First-principles data

At the GGA-PBEsol level, the Pt₃Ni₄(010) surface (space group No. 71) (7.1 Å thick film) shows a DOS near EF (about ±0.2 eV) of 1.652 states/eV per atom, a spin polarization ratio near the Fermi energy of -55.16 % and a highest spin magnetic moment among all atomic sites of 0.796 μB. At the HSE level, the Ir₃Co(112̄0) surface (space group No. 166) (5.4 Å thick film) shows a DOS near EF (about ±0.2 eV) of 0.598 states/eV per atom, a spin polarization ratio near the Fermi energy of 3.68 % and a highest spin magnetic moment among all atomic sites of 2.271 μB. At the HSE level, GeSi₈C (space group No. 160) shows a DOS near EF (about ±0.2 eV) of 0.025 states/eV per atom. At the HSE level, a (110)-cut slab of Pd₂AgSb (thickness: approx. 9 Å, indexing: ordered cell, substitution: Cu for outermost Ag) (remark: doubtful) shows a DOS near EF (about ±0.2 eV) of 0.403 states/eV per atom. According to AM05, the CaCuO₂(110) surface (space group No. 65) (13.5 Å thick film) has a DOS near EF (about ±0.2 eV) of 0.601 states/eV per atom. At the r²SCAN level, a (100) film of LaPdSb2 (about 9 Å thick) shows a DOS near EF (about ±0.2 eV) of 0.671 states/eV per atom. At the r²SCAN level, a (010) film of Ga (about 12 Å thick, with In for the outermost Ga) (remark: doubtful) shows a DOS near EF (about ±0.2 eV) of 0.368 states/eV per atom. At the r2SCAN+D3(BJ) level, Hf₅Te₄ (space group No. 87) shows a DOS near EF (about ±0.2 eV) of 0.545 states/eV per atom.